Simulation summary

r2SCAN + SOC predicts that As1 In3 O7 [C2221] has a spin splitting ΔEVB of 0.00 meV and a spin-splitting energy ΔE (CB) of 0.00 meV.
r2SCAN + SOC gives F3 I1 [Pnma] a spin splitting ΔEVB of 0.00 meV, a VB spin-splitting coefficient α of 0.00 eV Å, a spin-splitting energy ΔE (CB) of 0.00 meV and a spin-splitting coefficient αCB of 0.00 eV Å.
r2SCAN + SOC predicts that Ac1 C1 F1 N2 [P21/m] has a spin splitting ΔEVB of 0.00 meV, a VB spin-splitting coefficient α of 0.00 eV Å, a spin-splitting energy ΔE (CB) of 0.00 meV and a spin-splitting coefficient αCB of 0.00 eV Å.
r2SCAN + SOC gives BaZnOS [P3m1] a spin splitting ΔEVB of 140 meV and a spin-splitting energy ΔE (CB) of 0.00 meV.
r2SCAN + SOC gives K1 O4 Tl1 U1 [I4mm] a spin splitting ΔEVB of 54 meV, a VB spin-splitting coefficient α of 0.33 eV Å, a spin-splitting energy ΔE (CB) of 31 meV and a spin-splitting coefficient αCB of 0.18 eV Å.
r2SCAN + SOC predicts that K2PtIn2O6 [C2/m] has a spin splitting ΔEVB of 0.00 meV, a VB spin-splitting coefficient α of 0.00 eV Å, a spin-splitting energy ΔE (CB) of 0.00 meV and a spin-splitting coefficient αCB of 0.00 eV Å.
r2SCAN + SOC predicts that Cs4 F10 Hg3 [I4/mmm] has a spin splitting ΔEVB of 0.00 meV, a VB spin-splitting coefficient α of 0.00 eV Å, a spin-splitting energy ΔE (CB) of 0.00 meV and a spin-splitting coefficient αCB of 0.00 eV Å.
r2SCAN + SOC predicts that Ag2 P2 Th1 [P-3m1] has a spin splitting ΔEVB of 0.00 meV, a VB spin-splitting coefficient α of 0.00 eV Å, a spin-splitting energy ΔE (CB) of 0.00 meV and a spin-splitting coefficient αCB of 0.00 eV Å.
r2SCAN + SOC predicts that barite-type KClO4 has a spin splitting ΔEVB of 0.00 meV, a VB spin-splitting coefficient α of 0.00 eV Å, a spin-splitting energy ΔE (CB) of 0.00 meV and a spin-splitting coefficient αCB of 0.00 eV Å.
r2SCAN + SOC predicts that B2 Cs2 S7 [C2/c] has a spin splitting ΔEVB of 0.00 meV, a VB spin-splitting coefficient α of 0.00 eV Å, a spin-splitting energy ΔE (CB) of 0.00 meV and a spin-splitting coefficient αCB of 0.00 eV Å.
r2SCAN + SOC predicts that Au1 Cs4 I3 [Cmmm] has a spin splitting ΔEVB of 0.00 meV, a VB spin-splitting coefficient α of 0.00 eV Å, a spin-splitting energy ΔE (CB) of 0.00 meV and a spin-splitting coefficient αCB of 0.00 eV Å.
r2SCAN + SOC predicts that C24H16N8O12 [P-1] has a spin splitting ΔEVB of 0.00 meV, a VB spin-splitting coefficient α of 0.00 eV Å, a spin-splitting energy ΔE (CB) of 0.00 meV and a spin-splitting coefficient αCB of 0.00 eV Å.